Computed values

Within r2SCAN ΔSCF on r2SCAN+rVV10 geometries, an S atom (in C2H5S; bonded to C, and to 2 Zn of the surface) of reacted EtSH (split into C2H5S (on Zn) and H (on O)) on clean amorphous InGaZnO4 (surface concentration Γ = 0.86 nm⁻²) (remark: not checked against measurements; one small patch, and a learned potential made the glass; other products may be lower) is found to have a core-level S 2p3/2 binding-energy shift (relative to S bonded to H and C in gaseous EtSH) of -1.02 eV, an initial-state part of the S 2p3/2 shift (relative to S bonded to H and C in gaseous EtSH) of 1.12 eV and a final-state (screening) part of the S 2p3/2 shift (relative to S bonded to H and C in gaseous EtSH) of -2.14 eV.
An S atom (in CHOS; bonded to C, and to 3 Ru of the surface) of reacted COS (turned into CHOS (with H from the slab, on Ru)) on Ru(0001) with 1 ML of H in fcc sites (surface concentration Γ = 0.99 nm⁻²) was studied in RPBE ΔSCF on r2SCAN+rVV10 geometries (remark: not checked against measurements; other products may be lower), where its core-level S 2p3/2 binding-energy shift (relative to S bonded to C in gaseous COS, after adding the adsorbate-free surface's work function) equals -3.47 eV.